Simulation summary

Crystal & Symmetry & Theory & Remark & Formation energy referenced to the Pm phases of GaAl and InAl [meV per atom] \\
\hline
monoclinic ordered In$_{0.25}$Ga$_{0.25}$Al$_{0.5}$ & Pm & PET-OMat-S (machine-learned potential) & doubtful: the cell and its end members may not have kept one structure & 22.1 \\
monoclinic In$_{3}$GaAl$_{4}$ & Pm & PET-OMat-S (machine-learned potential) & doubtful: the cell and its end members may not have kept one structure & 2.561 \\